Computed values

## (001)-oriented ZrCoGe surface (P4/nmm, #129), 12.8 Å slab
vdW-DF2 results
work function Φ: 3.57 eV

## La2Au6Al (P-3m1), (11-20) surface, 9.4 Å film
r²SCAN results
work function Φ: 4.17 eV

## (110)-oriented V4Mo5 surface (I4/mmm, #139), 12.9 Å slab
r2SCAN+SOC results
work function Φ: 4.65 eV

## (100)-oriented BaCoSi2 surface (Pmmn, #59), 9.7 Å slab
HSE results
work function Φ: 2.97 eV

## (11-20)-oriented Co2NiCu3 surface (P3m1, #156), 7.4 Å slab
HSE results
remark: doubtful
work function Φ: 4.31 eV

## (10-11)-oriented MgNi2In4 surface (R-3m, #166), 7.4 Å slab
DFT-LDA results
work function Φ: 4.26 eV

## (11-20)-oriented Sc4RhInGa2 surface (R-3m, #166), 11.8 Å slab
optPBE-vdW results
work function Φ: 4.00 eV

## TiAg, slab model of the (101) surface, thickness: approx. 14 Å
GGA-PBEsol results
work function Φ: 4.21 eV

## (100)-oriented Ti5Zn2Al surface (I4/mmm, #139), 9.9 Å slab
r²SCAN results
work function Φ: 3.95 eV

## (110)-oriented Fe2CoGe surface (F-43m, #216), 6.0 Å slab
r2SCAN+rVV10 results
work function Φ: 4.70 eV

## BaPt2Zn4, slab model of the (100) surface, slab thickness of about 8 Å, indexed in the ordered cell, Zn atoms nearest the surface replaced with Ga
r²SCAN results
work function Φ: 3.88 eV

## NbTe5 (Cmcm), sheet, 1 layer
r2SCAN+D3(BJ) results
work function Φ: 4.18 eV